Computed values

Crystal & System & Functional & Remark & Result \\
\hline
gas-phase reaction TaEt5 + HF → TaEt4F + C2H6 & - & PBE0-D3(BJ) & not checked against measurements; the reactants first form a complex; the barrier from the reactants' complex may be much higher & activation enthalpy at 298 K (one step, from separated reactants) -6.9 kJ/mol; activation entropy at 298 K and 1 bar (one step, from separated reactants) -154 J/(mol K) \\
gas-phase reaction Si(NEtMe)(OMe)3 → Si(NHMe)(OMe)3 + C2H4 & - & ωB97M-V//PBE0-D3(BJ) & not checked against measurements & activation enthalpy at 298 K (one step) 286.1 kJ/mol; Gibbs energy of activation at 298 K and 1 bar (one step) 289 kJ/mol; Gibbs energy of activation at 500 K and 1 bar (one step) 289 kJ/mol; Gibbs energy of activation at 700 K and 1 bar (one step) 290 kJ/mol \\
gas-phase reaction SiI(CH3)3 → Si(CH2)(CH3)2 + HI & - & optB88-vdW//ωB97M-V & the same calculation in ωB97M-V missed its lab check on main-group barriers; the saddle lies below the separated products & activation enthalpy at 298 K (one step) 257.0 kJ/mol \\
gas-phase reaction Zn(C2H5)Br → ZnHBr + C2H4 & - & ωB97M-V//PBE0-D3(BJ) & this method missed its lab check on main-group barriers & activation enthalpy at 298 K (one step) 212.9 kJ/mol \\
gas-phase reaction SiMe4 + NH3 → SiMe3(NH2) + CH4 & - & PBE0-D3(BJ) & not checked against measurements; the barrier from the reactants' complex may be much higher & activation enthalpy at 298 K (one step, from separated reactants) 208.6 kJ/mol; activation entropy at 298 K and 1 bar (one step, from separated reactants) -122 J/(mol K) \\
gas-phase reaction Ti(MeCp)(OiPr)3 → Ti(MeCp)(OH)(OiPr)2 + propene & - & ωB97M(2)//PBE0-D3(BJ) & not checked against measurements & activation enthalpy at 298 K (one step) 244.6 kJ/mol \\
gas-phase NH3 activation by Co(CO)3 through oxidative addition to yield CoH(NH2)(CO)3 & - & CCSD(T)//ωB97X-D3(BJ) & the same calculation in ωB97M-V missed its lab check on activation energies; a large T1 diagnostic; its basis overbinds saddles with such heavy atoms, so the barrier is probably too low & activation enthalpy at 298 K (from separated reactants, doublet path) 56.2 kJ/mol \\
insertion SiHCl3(g) + SiF2(g) → SiHCl2SiClF2(g) & - & r2SCAN-D4//ωB97X-D3(BJ) & the same calculation in ωB97M-V missed its lab check on activation energies & activation enthalpy at 298 K (from separated reactants, singlet path) 41.5 kJ/mol \\
the gas-phase reaction CH3NHCH2CH2N(CH3)CH3 → CH3NHCHCH2 + HN(CH3)2 & - & optB88-vdW//PBE0-D3(BJ) & the same calculation in ωB97M-V missed its lab check on main-group barriers & activation enthalpy at 298 K (one step) 241.6 kJ/mol \\
gas-phase reaction PH3 + NH3 → PH2(NH2) + H2 & - & ωB97M-V//PBE0-D3(BJ) & not checked against measurements; the barrier from the reactants' complex may be much higher & activation enthalpy at 298 K (one step, from separated reactants) 258.9 kJ/mol; Gibbs energy of activation at 298 K and 1 bar (one step, from separated reactants) 299 kJ/mol; Gibbs energy of activation at 500 K and 1 bar (one step, from separated reactants) 327 kJ/mol; Gibbs energy of activation at 700 K and 1 bar (one step, from separated reactants) 354 kJ/mol \\
the gas-phase reaction B(OiPr)3 + H2S → B(OiPr)2(SH) + iPrOH & - & PBE0-D3(BJ) & not checked against measurements; the barrier from the reactants' complex may be much higher & activation enthalpy at 298 K (one step, from separated reactants) 100.7 kJ/mol; activation entropy at 298 K and 1 bar (one step, from separated reactants) -153 J/(mol K) \\
SiH2I2 + SiH3 → SiH2I + SiH3I (abstraction, gas phase) & - & CCSD(T)//ωB97X-D3(BJ) & the same calculation in ωB97M-V missed its lab check on activation energies; its basis overbinds saddles with such heavy atoms, so the barrier is probably too low & activation enthalpy at 298 K (from separated reactants, doublet path) 29.7 kJ/mol \\
gas-phase reaction MoCl5 + SiH(NH2)3 → MoHCl4 + SiCl(NH2)3 & second reactant: a molecular model of a hydride on nitride; surface modeled: silicon nitride & PW6B95-D3(BJ)//ωB97X-D3(BJ) & not checked against measurements & activation enthalpy at 298 K (from separated reactants, doublet path) -14.7 kJ/mol \\
HfF4 + SiH3 → HfF3 + SiH3F (abstraction, gas phase) & - & r2SCAN-D4//ωB97X-D3(BJ) & the same calculation in ωB97M-V missed its lab check on activation energies; the saddle lies below the separated products; strong spin-orbit coupling is left out & activation enthalpy at 298 K (from separated reactants, doublet path) 31.6 kJ/mol \\
gas-phase reaction Si(iPr)4 → SiH(iPr)3 + propene & - & PBE0-D3(BJ) & not checked against measurements & activation enthalpy at 298 K (one step) 351.4 kJ/mol; activation entropy at 298 K and 1 bar (one step) 2 J/(mol K) \\
gas-phase formation of Sn(SiH3)Cl and SiH3Cl from SnCl2 and Si2H6 by silylation & - & PBE0-D3(BJ)//ωB97X-D3(BJ) & not checked against measurements & activation enthalpy at 298 K (from separated reactants, singlet path) 100.7 kJ/mol \\
gas-phase reaction HfCp2Cl2 + Si(OH)(NH2)3 → Hf(OSi(NH2)3)CpCl2 + CpH & second reactant: a molecular model of a silanol on nitride; surface modeled: silicon nitride & r2SCAN-D4//ωB97X-D3(BJ) & not checked against measurements; another of the model's groups binds in the highest saddle, which may lie too low & activation enthalpy at 298 K (from separated reactants, singlet path) 15.3 kJ/mol \\
reaction of Si(CH3)4 with HCl to form SiCl(CH3)3 and CH4 in the gas phase & - & PBE0-D3(BJ)//ωB97X-D3(BJ) & the same calculation in ωB97M-V missed its lab check on activation energies & activation enthalpy at 298 K (from separated reactants, singlet path) 137.8 kJ/mol \\
the gas-phase reaction RhHF2 → RhF + HF & - & r2SCAN-D4//PBE0-D3(BJ) & not checked against measurements; the saddle lies below the separated products & activation enthalpy at 298 K (one step) 92.9 kJ/mol \\
exchange reaction SiHCl3(g) + AlH(CH3)2(g) → SiH2Cl2(g) + Al(CH3)2Cl(g) & - & CCSD(T)//ωB97X-D3(BJ) & not checked against measurements & activation enthalpy at 298 K (from separated reactants, singlet path) 2.5 kJ/mol \\
gas-phase reaction Zn(NEt2)2 + H2S → Zn(NEt2)(SH) + HNEt2 & - & CCSD(T)//PBE0-D3(BJ) & not checked against measurements; the reactants first form a complex; the barrier from the reactants' complex may be much higher & activation enthalpy at 298 K (one step, from separated reactants) -5.3 kJ/mol \\
insertion SiHCl3(g) + SiCl2(g) → SiHCl2SiCl3(g) & - & PBE0-D3(BJ)//ωB97X-D3(BJ) & the same calculation in ωB97M-V missed its lab check on activation energies & activation enthalpy at 298 K (from separated reactants, singlet path) 28.1 kJ/mol \\
gas-phase reaction GaH2(OMe) → GaH3 + HCHO & - & CCSD(T)//PBE0-D3(BJ) & not checked against measurements; the saddle lies below the separated products & activation enthalpy at 298 K (one step) 146.3 kJ/mol \\
the gas-phase reaction HfCpCl3 + cyclo[OSiH2OSiH2OSiH2] → Hf(OSiH2OSiH2OSiH2Cl)CpCl2 & second reactant: a molecular model of a siloxane ring of three Si; surface modeled: silica & r2SCAN-D4//ωB97X-D3(BJ) & not checked against measurements & activation enthalpy at 298 K (from separated reactants, singlet path) 54.8 kJ/mol \\